First-principles data

formula	space group	theory	remark	magnetic moment [μB per atom]
AlB2InO6	R-3	hybrid DFT (HSE06)	-	0.0
MgPdY	P-62m	DFT (r2SCAN)	-	0.0
SnIr2Se3	Pm	r2SCAN+rVV10	-	0.0
As22Ba13Si6Sn8	I-42m	r2SCAN+rVV10	-	0.0
Ca2GaH2	I4/mmm	r2SCAN+rVV10	the magnetic order is undecided	0.2
PbClF (lead chlorofluoride)	Pnma	hybrid DFT (HSE06)	-	0.0
As3RbZn4	P4/mmm	r2SCAN+rVV10	-	0.0
Si3Zr5	I4/mcm	DFT (r2SCAN)	-	0.0
Bi2MoO6	Aea2	DFT (r2SCAN)	-	0.0
Lu2Rh	I4/mmm	DFT (r2SCAN)	-	0.0
Cl11Ge4Li3	C2	r2SCAN+D4	-	0.0
Li2Se2Zn	P2/m	DFT (r2SCAN)	-	0.0
Pd2SbSn	P-6m2	DFT (PBEsol)	-	0.0
BaH3KPd	P63/mmc	DFT (PBE)	-	0.0
TaSeS	P63mc	vdW-DF3-opt2	-	0.0
YbAu	Pm-3m	DFT (r2SCAN)	-	0.0
KSe4Ta2	Imm2	DFT (r2SCAN)	-	0.0
CsI2K	Fm-3m	r2SCAN+rVV10	-	0.0
C6K5NaO18	P1	DFT (PBEsol)	-	0.0
CdLi2Sb	Fm-3m	DFT (r2SCAN)	-	0.0
AgCs6KO2	P-6m2	DFT (r2SCAN)	-	0.0
In2S2Ta	R-3m	vdW-DF-cx	-	0.0
CoH3Li	Pm-3m	DFT (PBE)	-	0.0
CaPb2S3	P-3m1	DFT (r2SCAN)	-	0.0
F6Pb2Sn	Pcc2	r2SCAN+rVV10	-	0.0
CGaTiV	P-6m2	DFT (r2SCAN)	-	0.0
Ge2N2Sr3	P21/m	DFT (PBEsol)	-	0.0
Os3Sb4U3	I-42d	DFT (r2SCAN)	-	0.2
InNa7S3	I4/mmm	DFT (PBEsol)	-	0.0
AuBiCa	P63mc	r2SCAN+rVV10	-	0.0
Be2MgP2	P-3m1	r2SCAN+rVV10	-	0.0
Cr2Se4Y	C2/m	hybrid DFT (HSE06)	-	1.0